Computed values

Task: estimate the r2SCAN result for hexagonal Re3Fe2B in P6_3/mmc.
Answer: density 14.98 g/cm³, cohesive energy 6.25 eV/atom and states at Fermi level 0.594 per eV per atom